Computed values

AgAlMg2S4 (space group I-42m); r2SCAN meta-GGA; one-dimensional rms displacement of Ag atoms at 298 K: 0.157 Å; one-dimensional rms displacement of Mg atoms at 298 K: 0.114 Å; one-dimensional rms displacement of Al atoms at 298 K: 0.098 Å; one-dimensional rms displacement of S atoms at 298 K: 0.106 Å